Simulation summary

At the HSE06 level, BaCaZn (110) (C2/m) (8.5 Å thick) shows a work function φ of 2.3 eV.